formula	space group	functional	result
Yb₆Ni₃Al₇O₂₄	No. 220	r2SCAN+U	D_calc 6.90 g/cm^3; signed distance to the hull of all other phases (positive above) 45 meV/atom
Lu₆B₁₄O₂₁Cl₁₈	No. 1	r2SCAN+rVV10	D_calc 3.42 g/cm^3; signed distance to the hull of all other phases (positive above) 42 meV/atom; atomization energy per atom 5.93 eV atom⁻¹
Ti₂ZnO	No. 194	DFT-PBE	D_calc 5.60 g/cm^3; signed distance to the hull of all other phases (positive above) 67 meV/atom; atomization energy per atom 5.02 eV atom⁻¹; DOS(E_F) 0.42 per eV per atom
EuNb₄O₆	No. 123	DFT (r2SCAN)	D_calc 7.33 g/cm^3; signed distance to the hull of all other phases (positive above) 12 meV/atom; atomization energy per atom 6.71 eV atom⁻¹; DOS(E_F) 0.23 per eV per atom
CaLaC₄	No. 12	DFT (r2SCAN)	D_calc 3.81 g/cm^3; atomization energy per atom 6.29 eV atom⁻¹; DOS(E_F) 0.18 per eV per atom
P₃O₂Cl₂F₉	No. 1	r2SCAN+D4	D_calc 2.30 g/cm^3; signed distance to the hull of all other phases (positive above) 11 meV/atom
Cu₃MgBr₅	No. 1	r2SCAN+rVV10	D_calc 4.62 g/cm^3; atomization energy per atom 3.13 eV atom⁻¹
TiNiAl	P-62m	DFT (r2SCAN)	D_calc 5.33 g/cm^3; signed distance to the hull of all other phases (positive above) -4 meV/atom; atomization energy per atom 4.89 eV atom⁻¹; DOS(E_F) 0.52 per eV per atom
LaRh₅	No. 191	DFT (r2SCAN)	D_calc 10.48 g/cm^3; signed distance to the hull of all other phases (positive above) 37 meV/atom; atomization energy per atom 5.52 eV atom⁻¹; DOS(E_F) 1.15 per eV per atom
Sr₂Mn₂ZnP₂O₂	No. 139	DFT (r2SCAN)	D_calc 4.87 g/cm^3; signed distance to the hull of all other phases (positive above) 51 meV/atom; atomization energy per atom 4.28 eV atom⁻¹
K2BaGe4	P3m1	DFT (r2SCAN)	D_calc 2.62 g/cm^3; atomization energy per atom 3.00 eV atom⁻¹
GdSb2	Cmce	r2SCAN+rVV10	D_calc 7.95 g/cm^3; signed distance to the hull of all other phases (positive above) 15 meV/atom; atomization energy per atom 4.18 eV atom⁻¹; DOS(E_F) 0.25 per eV per atom